Computed values

We ran r2SCAN on LiCu3AlSbO6 in C2/c and found that its energy of formation is -1.66 eV/atom.

We ran r²SCAN+rVV10 on CsC8Te in #47 and found that its energy of formation is -0.14 eV/atom.

When Be2SiS4 in I-4 is calculated with r²SCAN+rVV10, the energy of formation is -0.99 eV/atom.

When NiP2 in Pbca is calculated with r2SCAN, the energy of formation is -0.43 eV/atom. Measurements on NiP2 (C2/c) find a formation enthalpy of -40 kcal/mol, or -0.578 eV/atom (298 K).

We ran r2SCAN on Tl9GaTi3O12 in P21 and found that its energy of formation is -1.80 eV/atom.

When HeY8N8 in #216 (no spin) is calculated with r2SCAN, the energy of formation is -1.71 eV/atom.

When Y2Co2BeSi (yttrium cobalt beryllium silicide) in #12 is calculated with r2SCAN, the energy of formation is -0.28 eV/atom.

We ran r2SCAN on SnSi2O5 in #14 and found that its energy of formation is -2.58 eV/atom.

We ran r2SCAN on Pd2InAl in P63/mmc and found that its energy of formation is -0.68 eV/atom.

When K3VSe4 (potassium vanadium selenide) in #19 is calculated with r²SCAN+rVV10, the energy of formation is -1.20 eV/atom.

When MnFe2Al2 intermetallic in #65 is calculated with r2SCAN, the energy of formation is -0.21 eV/atom.

When W3TiKSi8N16 in #187 is calculated with r²SCAN+rVV10, the energy of formation is -1.21 eV/atom.